Q: What does HSE06 hybrid DFT give for the Pb_{C} defect in orthorhombic Si₂CN₄ (Aea2)?
A: The d_min(Pb–N), q = +1 is 2.13 Å, the displacement of Pb from the lattice site in charge state +1 is 1.83 Å, the d_min(Pb–N), q = 0 is 1.92 Å, the displacement of Pb from the lattice site in charge state 0 is 0.45 Å, the d_min(Pb–N), q = -1 is 2.05 Å and the displacement of Pb from the lattice site in charge state -1 is 0.86 Å.